Calculated properties

With SevenNet-0 (machine-learned potential), we obtain for Pb4Sr6Ba6S3O [Fmm2] an energy of formation of -1.13 eV per atom.
Calculations on AuYGe [P6_3mc] with PBE yield an energy of formation of -0.86 eV per atom.
Calculations on Cu2AuAsSeS3 [Cm] with PBE+D4 yield an energy of formation of -0.11 eV per atom.
Calculations on AlGaInAs3 [P3m1] with SevenNet-0 (machine-learned potential) yield an energy of formation of -0.34 eV per atom.